Computed values

WRu2Ni in I4/mmm by r2SCAN => DOS within ~0.2 eV of E_F 1.030 states/eV per atom, mean carrier speed at the Fermi energy 4.067 10⁵ m/s